DFT results

1. NiAu4Ag [P4/mmm], (101) slab, 11.1 Å thick film: r²SCAN mean nearest-neighbor separation 2.707 Å, slab thickness between the outermost nuclei 10.33 Å, shortest interatomic contact 2.564 Å
2. VW2B2 [P4/mbm], carbon on the boron site (C(B)), 1-in-12 replacement: MS0 density of states N(E) averaged over approximately EF ± 0.4 eV 0.422 states/eV per atom
3. Zr2NiAu3Al2 [P3m1]: EAM (force field) compression modulus 101 GPa
4. Sr4Mg5La [P4/mmm], (110) slab, 11.5 Å thick film: r²SCAN mean nearest-neighbor separation 3.438 Å, slab thickness between the outermost nuclei 9.223 Å, shortest interatomic contact 3.278 Å
5. Pu4Sb3P [Pm-3m]: r²SCAN net magnetization 2.50 μ_B/atom
6. Sr3Pt7Au2 [C2/m], neutral platinum vacancy (V(Pt)) (6-fold site), 36-atom host supercell, chemical potentials taken from the elemental phases: r2SCAN+SOC (remark: doubtful: it includes the strain energy of another functional's geometry) formation energy 1.95 eV
7. Fe2Pd8Sb [C2/m], (100) slab, 6.7 Å thick film: r²SCAN density of states N(E) averaged over approximately EF ± 0.2 eV 0.578 states/eV per atom, highest spin magnetic moment among all atomic sites 3.598 μ_B
8. PtSeO3 [P21/m]: LDA calculated electronic band gap 1.47 eV
9. Pd2AuCuSn4 [P-3m1], (11-20) slab, 10.3 Å thick film: r²SCAN work function Φ 4.58 eV
10. D022 Pd3In: HSEsol density of states N(E) averaged over approximately EF ± 0.4 eV 0.280 states/eV per atom
11. InGa3Al2P6 [C2], (100) surface, 11.7 Å film: r²SCAN surface energy γ 0.96 J/m²
12. La8PtAs3Te4 [R-3m]: r2SCAN+SOC density of states N(E) averaged over approximately EF ± 0.4 eV 0.587 states/eV per atom